Calculated properties

At the SevenNet-0 (machine-learned potential) level, RhCuAl (P-3m1) (remark: doubtful: the cell is unstable against strain in DFT) shows a G_VRH of 25.03 GPa, a VRH-averaged elastic modulus E of 71.50 GPa, an elastic modulus C11 of 241.0 GPa, an elastic modulus C12 of 158.9 GPa, an elastic modulus C13 of 106.7 GPa and an elastic modulus C33 of 266.8 GPa.
At the LDA level, ordered Na1.75Li0.25O (P-43m) shows a mean atomic volume of 13 Å³/atom.
At the SOGGA level, AuAlSeTe (I212121) (remark: doubtful: the gap is so narrow that the bands may be inverted) shows a hole effective mass mh* harmonically averaged over directions of 0.091 mₑ.
At the MS0 level, Zn7Al (P-6m2) shows a density of electronic states g(E) within roughly 0.2 eV on either side of the Fermi level of 0.251 states/eV per atom.